Calculated properties

With r2SCAN meta-GGA, we obtain for PdCu3Zn2 (space group #12) a shear modulus G of 44 GPa and an elastic modulus (E) of 121 GPa. With r2SCAN meta-GGA, we obtain for NaMgAlH6 (space group #150) a crystal density of 1.48 g/cm^3, an energy relative to competing phases of 33 meV/atom and an E_coh of 2.46 eV per atom. With r2SCAN+rVV10, we obtain for Mg4CdIn4Ga2O8(PO4)4 (space group C2/m) a volume per atom of 11 Å³/atom. Calculations on RhBi3 (space group #62) with r2SCAN+rVV10 yield a volume per atom of 27 Å³/atom. With r2SCAN meta-GGA, we obtain for Sr3Cu2In3 (space group #12) a bulk modulus K of 36 GPa. With r2SCAN meta-GGA, we obtain for the (221) face of MgPt2Sn3 (space group #132) a γ_surf of 0.8 J/m². With r2SCAN+rVV10, we obtain for Zr6HgAl6C9Sb2 (space group P-3m1) a total magnetic moment per atom of 0.0 μ_B/atom. Calculations on Li2Mg3ZrO6 (space group #12) with HSE06 hybrid DFT yield a formation energy per atom of -2.8 eV per atom. With r2SCAN meta-GGA, we obtain for the (001) face of ScAl2Ge (space group #139) a γ_surf of 1.3 J/m². With r2SCAN meta-GGA, we obtain for NbZn2Al (space group #123) a crystal density of 6.92 g/cm^3, an energy relative to competing phases of -27 meV/atom, an E_coh of 3.57 eV per atom and a total DOS at the Fermi energy of 0.21 per eV per atom. Calculations on the (01-18) face of CaHf2N2 (space group #166) with r2SCAN meta-GGA yield a γ_surf of 1.5 J/m². With r2SCAN meta-GGA, we obtain for TiAg2Al2 (space group Cmmm) a crystal density of 6.48 g/cm^3, an energy relative to competing phases of 58 meV/atom, an E_coh of 3.74 eV per atom and a total DOS at the Fermi energy of 0.42 per eV per atom. With r2SCAN meta-GGA, we obtain for TiMoAl2Si2 (space group #38) a volume per atom of 15 Å³/atom. With r2SCAN+rVV10, we obtain for CsTi6GaSi9Te2 (space group #115) a calculated electronic band gap of 0.0 eV. With r2SCAN+rVV10, we obtain for sodium teflate (space group #1) a crystal density of 3.88 g/cm^3, an energy relative to competing phases of 15 meV/atom and an E_coh of 3.59 eV per atom. Calculations on the (201) surface of CsRbCd2BrCl5 (space group Pmc21) with r2SCAN+rVV10 yield a γ_surf of 0.3 J/m². Calculations on the (100) face of MoZn4In8Sn3Sb15Te (space group #6) with r2SCAN+rVV10 yield a γ_surf of 0.6 J/m². Calculations on Ba3Sr3Mn4Cr2O18 (space group #150) with r2SCAN meta-GGA yield a formation energy per atom of -2.6 eV per atom. Calculations on Cu2Ti6O13 (space group #12) with r2SCAN meta-GGA yield a shear modulus G of 37 GPa and an elastic modulus (E) of 105 GPa. As measured, MgTe (phase not stated) has a cohesive energy of 132 kcal/mol (four-coordinate structure). As measured, MgTe (wurtzite, P63mc) has a density of 3.85 g/cm³. Calculations on magnesium telluride (space group #156) with r2SCAN+rVV10 yield a crystal density of 3.66 g/cm^3, an energy relative to competing phases of 39 meV/atom and an E_coh of 3.15 eV per atom. Calculations on UTaO5 (space group #57) with r2SCAN+U yield a maximum on-site magnetic moment of 0.88 μB, a volume magnetization μ_0M of 0.00 T and an energy of the lowest non-ferromagnetic order relative to the ferromagnetic state of -11 meV per magnetic atom. With r2SCAN meta-GGA, we obtain for Cu4Hf3O8 (space group #166) a volume per atom of 14 Å³/atom. With r2SCAN meta-GGA, we obtain for the (11-20) face of C14 zirconium dialuminide a γ_surf of 1.7 J/m². Calculations on TaW2Si (space group P4/nmm) with r2SCAN meta-GGA yield a bulk modulus K of 255 GPa.